Computed values

Cs2NaInI4 (P2/m, monoclinic), +1% biaxial strain in the (001) plane by LDA → volume 43 A^3/atom
NiCu3Ag2 (P-3m1, trigonal), +1% uniaxial strain along [0001] by EAM (force field) → volume 14 A^3/atom
Al4NSb3 (I-42m, tetragonal) by LDA → volume 22 A^3/atom
Mg2Hg2ZnSe5 (R3m, rhombohedral) by BLYP+D3 → volume 26 A^3/atom
CH5NO2 (Pc), at 1 GPa by rVV10 → volume 8 A^3/atom
InGa2PAs2 (Imm2, orthorhombic) by PET-OMAD-S (machine-learned potential) → volume 24 A^3/atom
CaMgTl2I6 (Pm, monoclinic) by rVV10 → volume 39 A^3/atom
TiMoPtNi (Pmmm, orthorhombic) by LDA → volume 14 A^3/atom
RuAl2 (I4/mmm, tetragonal) by r2SCAN → volume 14 A^3/atom
GeSi9 (R3m, rhombohedral) by HISS → volume 20 A^3/atom
Cd3ZnSe3Te (Cm, monoclinic), -0.75% uniaxial strain along [100] by PBEsol → volume 28 A^3/atom
Hf2NbSb (P4/mmm, tetragonal) by SCAN+rVV10 → volume 20 A^3/atom
AgBC4PN3 (R3m, rhombohedral) by r2SCAN → volume 20 A^3/atom
LiBiOSe (P4/nmm, tetragonal) by HSE06+D3(BJ) → volume 17 A^3/atom
Sr2BiNbO6 (R-3, rhombohedral) by r2SCAN → volume 15 A^3/atom
InAl2B2N5 (Imm2, orthorhombic), +1.5% uniaxial strain along [001] by PBEsol → volume 9 A^3/atom